{"formula": "C", "sg": "Fd-3m", "case": "Be on C's site next to a vacancy of C, charge +1, spin 1/2, about Cs symmetry, nucleus: C with 4 C at 1.52 to 1.56 Å, 3.99 Å from the atom with the most spin, mean of 4 alike", "xc": "PBEsol on HSE06 geometries", "remark": "may not be the lowest state of this charge", "isotropic ¹³C hyperfine coupling a [MHz]": 10.5, "axial ¹³C hyperfine coupling b (A∥ = a + 2b) [MHz]": 2.05, "net spin on the atom (in its Voronoi cell) [electrons]": 0.017}
{"formula": "4H-SiC", "sg": "P6_3mc, #186", "case": "fluorine–beryllium defect pair (F_i–Be_Si), 4H polytype, charge 0, spin 1/2, on the hexagonal site of Si, about Cs symmetry, nucleus: C with 4 Si at 1.88 to 1.89 Å, 2.84 Å from the atom with the most spin", "xc": "HSE06", "isotropic ¹³C hyperfine coupling a [MHz]": 22.9, "axial ¹³C hyperfine coupling b (A∥ = a + 2b) [MHz]": 5.94, "net spin on the atom (in its Voronoi cell) [electrons]": 0.055, "net s spin on the atom (in its PAW sphere) [electrons]": 0.004, "net p spin on the atom (in its PAW sphere) [electrons]": 0.031}